First-principles data

PBEsol+D3(BJ) gives ordered GaTe$_{0.5}$S$_{0.5}$ in R3m, #160 a m$_e$* of 0.21 m_e.